Calculated properties

At the WC level, HfSiC₂ [#156] shows a calculated band gap of 1.19 eV.

At the MACE-MPA-0 (machine-learned potential) level, HfTiN₂ (hafnium titanium nitride) [#129] (2 + 2 superlattice) shows a bulk modulus of 263 GPa.